Calculated properties

WMoTe₄ (Pmma, #51), 2D slab, 2 layers; GGA-PBEsol; calculated E_g^dir 0.997 eV
GaSb (R3m), Si substituting for Ga, under -1.5% of biaxial strain in the (111) plane, 1 in 16; PET-OMat-S (machine-learned potential); substitution energy E_sub 0.99 eV
Hf₂ZrCN₂ (I4/mmm, #139), neutral vacant Zr site (VZr), 30-atom cell, from the pure elements; GGA-PBEsol (remark: doubtful: it includes the strain energy of another functional's geometry); E_f 6.13 eV
In₂CS (R3m, #160), (112̄0) surface plane, 5.8 Å film; GGA-PBE; specific surface energy 0.81 J m-2
Hf₂VS₄Se₂ (Cm, #8); PBE+D3(BJ); average volume per atom 20.7 A^3/atom
MoCu2Al (P4/mmm), (110) surface, 5.9 Å film; GGA-PBE; average distance from each atom to its closest neighbor 2.506 Å; vertical distance between the film's topmost and bottommost nuclei 4.440 Å; minimum nearest-neighbour distance 2.430 Å
cobalt (Co) (Fm3̄m, #225), (110) surface plane, 8.6 Å film; revPBE (remark: doubtful: it includes the strain energy of another functional's geometry); specific surface energy 2.28 J m-2 [experiment: Co (Fm-3m): mean surface energy 2.282 J/m² (high temperature, near melting point)]
anatase titanium dioxide (I4₁/amd, #141), (110) surface plane, 9.3 Å film; r²SCAN+rVV10; specific surface energy 1.60 J m-2 [experiment: TiO2 (anatase, I41/amd): mean surface energy 0.74 J/m² (anhydrous surface)]
PdSe2 (Pa-3), (110) surface, 6.7 Å film; r2SCAN meta-GGA (remark: doubtful: it includes the strain energy of another functional's geometry); specific surface energy 0.57 J m-2
La₃InC (Pm3̄m, #221), S-for-C substitution (SC), 25% S; GGA-PBEsol; density of electronic states g(E) within roughly 0.4 eV on either side of the Fermi level 0.664 states/eV per atom
B₃N₂P (P3m1, #156); GFN1-xTB (tight binding); C33 697.2 GPa; C44 194.8 GPa; ν_H 0.175; empirical-model Hv 33.38 GPa
NbMo₂S₃Se₃ (Cm, #8), 2D slab, 2 layers; PBE+D3(BJ); average distance from each atom to its closest neighbor 2.450 Å; height difference Δz between the highest and lowest atoms 9.576 Å; average interlayer spacing 6.078 Å